First-principles data

MVS predicts that tetragonal CdInN (P4/nmm, no. 129) has a mean density of states in a window of roughly ±0.2 eV centred on E_F of 0.128 states/eV per atom.
AM05 predicts that TaNbAs2 (P3m1) has a mean density of states in a window of roughly ±0.2 eV centred on E_F of 1.278 states/eV per atom.